Calculated properties

We ran vdW-DF-cx on a sheet of ZrSnSe4 (zirconium tin selenide) [No. 10] (2 layers) and found that its density of states within about 0.2 eV of the Fermi energy is 0.223 states/eV per atom.

When a (10-10)-oriented surface of intermetallic Ti2NbAl3 [No. 164] (15.6 Å film) is calculated with PBEsol, the surface energy γ is 2.08 J m⁻².

When a (11-20)-oriented surface of w-BN (3.8 Å film) is calculated with PBE, the VBM depth below vacuum is 6.20 eV.

We ran PBE+D3(BJ) on a sheet of Ga4SeS3 [No. 8] (2 layers) (remark: doubtful) and found that its E_vac − E_CBM is 4.17 eV.

When a (010)-oriented surface of Li4SiGeO6 [No. 8] (9.5 Å film) is calculated with PBEsol, the surface energy γ is 0.60 J m⁻².

When Cu2InGaSe4 [I-42m] is calculated with PBEsol, the average volume per atom is 22.7 Å3/atom.

When SnSiGe2 [No. 156] is calculated with PBEsol, the lattice parameter a is 4.104 Å, the c-axis length is 6.808 Å, the D_calc is 4.885 g cm⁻³, the avg. NN distance r_NN is 2.498 Å and the closest contact distance among atoms other than hydrogen is 2.469 Å.

We ran r²SCAN on a neutral vacant In site (Va_In) (site 2 of 2) in Ni6In2BiSb (nickel indium bismuth antimonide) [No. 3] (30-atom cell) and found that its density of states within about 0.4 eV of the Fermi energy is 0.648 states/eV per atom.

When the neutral Zn self-interstitial (Zn_i) in Ni3Zn2O8 (nickel zinc oxide) [No. 186] (26-atom cell) is calculated with WC (remark: doubtful: the moment doesn't fit the electron count, so bands are partly filled on this k-mesh), the computed energy gap between occupied and unoccupied states is 0.000 eV.

When a Ga dopant on a Sn site (Ga_Sn) in SnGe7 (tin germanide) [No. 160] (1 in 4) is calculated with PBEsol, the ΔE_sub is -0.22 eV.

When a (10-10)-oriented surface of wurtzite ZnSe [No. 186] (3.4 Å film) is calculated with PBE, the VBM depth below vacuum is 5.65 eV. When ZnSe (F-43m) is measured, the ionisation energy is 6.7 eV (sum of band gap and electron affinity).

We ran r²SCAN on TiNbC2 (titanium niobium carbide) [No. 10] and found that its D_calc is 6.375 g cm⁻³, its avg. NN distance r_NN is 2.178 Å, its lattice parameter a is 5.398 Å, its b-axis lattice constant is 3.121 Å, its c-axis length is 7.644 Å and its angle between the a and c axes of the conventional cell is 90.11 degrees.

When SnZnMgSiO6 [No. 146] is calculated with PBEsol, the hole effective mass m_h* harmonically averaged over directions is 2.872 m_e and the E_mix (ref. Zn2SnSiO6 and Mg2SnSiO6, both R3) is -5.339 meV atom⁻¹.

When a neutral vacant Nb site (Va_Nb) in NbVO4 (niobium vanadium oxide) [No. 109] (36-atom cell) is calculated with HSE06, the net μ_spin per cell is 7 Bohr magnetons and the largest local magnetic moment (spin contribution) is 1.463 Bohr magnetons.

When TaNbWC3 [I4mm] is calculated with PET-MAD-S 1.6 (machine-learned potential), the average volume per atom is 10.9 Å3/atom.

When a neutral vacant Ge site (Va_Ge) in α-quartz GeO2 (27-atom cell, Ge-rich) is calculated with PBEsol, the defect formation energy is 11.92 eV.

When a (010)-oriented surface of intermetallic TiTaCoAl3 [No. 38] (7.3 Å film) is calculated with r²SCAN, the avg. NN distance r_NN is 2.541 Å, the z_max − z_min of the slab's atomic positions is 5.956 Å and the minimum atomic pair distance r_min is 2.367 Å.

When TaSnS4 (tantalum tin sulfide) [No. 10] is calculated with optB88-vdW, the density of states within about 0.2 eV of the Fermi energy is 0.394 states/eV per atom, the arithmetic mean of the Voigt and Reuss shear moduli is 24.51 GPa, the Young's modulus (Voigt–Reuss–Hill average) is 60.45 GPa and the isotropic Poisson ratio (VRH) is 0.233.

When a (100)-oriented surface of CoIrGeSi [No. 4] (9.4 Å film) is calculated with PBEsol, the work function Φ is 4.68 eV.

When ZrTi2CN2 [No. 107] is calculated with r²SCAN, the density of states within about 0.2 eV of the Fermi energy is 0.326 states/eV per atom.

When a (11-20)-oriented surface of Al2NP [No. 156] (6.9 Å film) is calculated with PBEsol, the VBM depth below vacuum is 5.30 eV.

We ran HSE06 on a sheet of GaIn3Se3S and found that its E_vac − E_CBM is 4.17 eV.

We ran LDA on a (100)-oriented surface of MnP-type PtSi (5.6 Å film) and found that its density of states within about 0.2 eV of the Fermi energy is 0.551 states/eV per atom.

We ran SevenNet-l3i5 (machine-learned potential) on TiSnSi2O8 [P3m1] and found that its highest phonon frequency at q = 0 for the cell used in the calculation is 1070 1/cm.